First-principles data

r2SCAN+rVV10 predicts that a gain peak (mostly the antisymmetric N-C stretch of CH3 bonded to N) in the infrared difference spectrum (after less before, reacting groups only, field normal to the surface, 20 cm-1 line width) of the step SiMe3(NMe2) → SiMe3* + NMe2* on clean (-111) facet of m-HfO<sub>2</sub> (1.3 nm² cell) (remark: not checked against measurements; the product may have lower forms) has an IR intensity gained per cell (single-line equivalent at equal height) of 1.4 km/mol.